DFT results

With MACE-MPA-0 (machine-learned potential), we obtain for Cd3 Se3 Te2 Zn2 (R3m) a heat of formation of -0.36 eV atom⁻¹. With PBEsol, we obtain for Al5 Sn3 (P4/mmm) a heat of formation of 0.12 eV atom⁻¹.